Calculations on Hf₂N₆ScTi₃ [C2/m] with DFT-r2SCAN yield an interband imaginary permittivity ε″ at 0.5 eV of 45, an interband imaginary permittivity ε″ at 0.75 eV of 43, an interband imaginary permittivity ε″ at 1 eV of 16, an interband imaginary permittivity ε″ at 1.25 eV of 8.0, an interband imaginary permittivity ε″ at 1.5 eV of 5.1 and an interband imaginary permittivity ε″ at 2 eV of 3.0.
Calculations on Ga₂IrLi₄Rh [P4̄m2] with DFT-r2SCAN yield an interband imaginary permittivity ε″ at 3 eV of 7.9 and an interband imaginary permittivity ε″ at 5 eV of 3.3.
With DFT-r2SCAN, we obtain for Rh₄SrY [F4̄3m] an interband imaginary permittivity ε″ at 0.5 eV of 45, an interband imaginary permittivity ε″ at 0.75 eV of 51, an interband imaginary permittivity ε″ at 1 eV of 57, an interband imaginary permittivity ε″ at 1.25 eV of 59, an interband imaginary permittivity ε″ at 1.5 eV of 48 and an interband imaginary permittivity ε″ at 2 eV of 17.
Calculations on Ni2In-type EuH₂ with DFT-r2SCAN yield an interband imaginary permittivity ε″ at 3 eV of 1.0 and an interband imaginary permittivity ε″ at 5 eV of 8.2.
With DFT-r2SCAN, we obtain for AgPd₃Te [P2₁/m] an interband imaginary permittivity ε″ at 3 eV of 11 and an interband imaginary permittivity ε″ at 5 eV of 6.7.
Calculations on Pd₈Sn₂Ti [C2/m] with DFT-r2SCAN yield an interband imaginary permittivity ε″ at 3 eV of 13 and an interband imaginary permittivity ε″ at 5 eV of 6.3.
Calculations on Rh₅Sc₂Si [Pbam] with DFT-r2SCAN yield an interband imaginary permittivity ε″ at 0.5 eV of 83, an interband imaginary permittivity ε″ at 0.75 eV of 59, an interband imaginary permittivity ε″ at 1 eV of 37, an interband imaginary permittivity ε″ at 1.25 eV of 19, an interband imaginary permittivity ε″ at 1.5 eV of 15 and an interband imaginary permittivity ε″ at 2 eV of 22.
Calculations on SScZr [P4/nmm] with DFT-r2SCAN yield an interband imaginary permittivity ε″ at 0.5 eV of 39, an interband imaginary permittivity ε″ at 0.75 eV of 42, an interband imaginary permittivity ε″ at 1 eV of 25, an interband imaginary permittivity ε″ at 1.25 eV of 17, an interband imaginary permittivity ε″ at 1.5 eV of 14 and an interband imaginary permittivity ε″ at 2 eV of 11.
Calculations on BaPdSi₂Zn [I4̄m2] with DFT-r2SCAN yield an interband imaginary permittivity ε″ at 3 eV of 12 and an interband imaginary permittivity ε″ at 5 eV of 6.4.
Calculations on AuBCaPt₃ [P6/mmm] with DFT-r2SCAN yield an interband imaginary permittivity ε″ at 3 eV of 9.9 and an interband imaginary permittivity ε″ at 5 eV of 5.6.
Calculations on Al₅Ba₅Si [P6̄m2] with DFT-r2SCAN yield an interband imaginary permittivity ε″ at 3 eV of 15 and an interband imaginary permittivity ε″ at 5 eV of 4.2.
With DFT-r2SCAN, we obtain for BGeRh₃ [P4/mbm] an interband imaginary permittivity ε″ at 0.5 eV of 35, an interband imaginary permittivity ε″ at 0.75 eV of 39, an interband imaginary permittivity ε″ at 1 eV of 34, an interband imaginary permittivity ε″ at 1.25 eV of 24, an interband imaginary permittivity ε″ at 1.5 eV of 31 and an interband imaginary permittivity ε″ at 2 eV of 23.